* BiVSe4 [P21/m], started as P21: PBEsol energy difference ΔE with respect to the Cmcm phase -33.36 meV/atom